{"compound": "the reaction Ru(EtCp)(dmpd)* → Ru(dmpd)* + (EtCp)* on Ru(0001) precovered with 1.3 (EtCp) per nm²", "system": "1.59 nm² cell, dmpd: 2,4-dimethylpentadienyl", "method": "RPBE//rev-vdW-DF2", "remark": "any barrier to entering the layer is left out; DFT didn't follow the whole path; the saddle is mainly another motion than the bond's breaking", "E_TS relative to the gas-phase reactant [eV]": 2.53}
{"compound": "CO2* → CO* + O* on Mo(110) precovered with 5.3 C/nm²", "system": "slab cell with a surface area of 1.12 nm²", "method": "RPBE//rev-vdW-DF2", "remark": "the layer has a lower arrangement that the search missed; the surface itself rearranges; any barrier to entering the layer is left out", "E_TS relative to the gas-phase reactant [eV]": -0.87}
{"compound": "reaction Rh(cod)(Cp)* → Rh(cod)* + (Cp)* on Rh(111) precovered with 5.1 H per nm²", "system": "1.57 nm² cell, cod: 1,5-cyclooctadiene", "method": "r2SCAN+rVV10//rev-vdW-DF2", "remark": "the same calculation in rev-vdW-DF2 missed its lab check on clean surfaces' barriers; the path may rise further; any barrier to entering the layer is left out; only an estimate, as no saddle converged; the slab's lower magnetic state isn't used", "E_TS relative to the gas-phase reactant [eV]": -1.34}
{"compound": "the reaction Ti(N(CH3)2)3(Cp)* → Ti(N(CH3)2)2(Cp)* + N(CH3)2* on Si-terminated C49-TiSi2(021) (axes a < c < b)", "method": "RPBE//rev-vdW-DF2", "E_TS relative to the gas-phase reactant [eV]": 1.80}
{"compound": "surface reaction Al(CH3)3(ads) → Al(CH3)2(ads) + CH3(ads) on Al/Ni-terminated NiAl(110) with preadsorbed Ni at a coverage of 22.4 nm⁻²", "system": "slab cell with a surface area of 0.94 nm²", "method": "r2SCAN+rVV10//rev-vdW-DF2", "remark": "the same calculation in rev-vdW-DF2 missed its lab check on clean surfaces' barriers; the surface itself rearranges; may include the slab's own magnetism", "E_TS relative to the gas-phase reactant [eV]": -2.47, "coverage-induced shift of the transition-state energy from its clean-surface value, both relative to the gas phase [eV]": -1.45}
{"compound": "reaction Hhfac* → hfac* + H* on Ir(111)", "system": "Hhfac: hexafluoroacetylacetone (enol), hfac: hexafluoroacetylacetonate", "method": "RPBE//rev-vdW-DF2", "E_TS relative to the gas-phase reactant [eV]": 0.98}
{"compound": "reaction Cu(acac)2* → Cu(CH3C(O)CHC(CH2)O)(acac)* + H* on Al-terminated θ-CuAl2(001)", "system": "acac: acetylacetonate", "method": "r2SCAN+rVV10//rev-vdW-DF2", "remark": "the same calculation in rev-vdW-DF2 missed its lab check; it probably has a faster way to split", "E_TS relative to the gas-phase reactant [eV]": -3.36}
{"compound": "SiHI3(ads) → SiI3(ads) + H(ads) on Si-terminated tetragonal MoSi2(112)", "method": "rev-vdW-DF2", "remark": "this method missed its lab check; further bonds break past the saddle", "E_TS relative to the gas-phase reactant [eV]": -0.57}